compound, symmetry, method, plasma energy ħω_p [eV], square root of the mean-square Fermi velocity [×10⁵ m/s], resistivity–mean free path product (ρλ) [×10⁻¹⁶ Ω m²], plasma frequency along the direction where it is lowest [eV], maximum plasma frequency [eV], ρ × λ (best axis) [×10⁻¹⁶ Ω m²]
tetragonal Cu4Hf3Sn4, #121, r2SCAN, 0.36, 1.89, 800, 0.34, 0.39, 762